Simulation summary

The (100) surface of TiHfGeSi3 (C2) (8.6 Å thick) was studied in GGA-PBEsol (remark: doubtful), where its N(E) within ~0.2 eV of E_F equals 0.444 states/eV per atom.
Within r²SCAN, NiPd2IrSi2 (P3m1) is found to have a N(E) within ~0.2 eV of E_F of 0.359 states/eV per atom.
Within GGA-PBE, the (110) surface of ScNbGa2 (P4/mmm) (6.1 Å film) is found to have a N(E) within ~0.2 eV of E_F of 0.937 states/eV per atom.
GaInNAs (P3m1) was studied in DFT-LDA, where its N(E) within ~0.2 eV of E_F equals 0.116 states/eV per atom.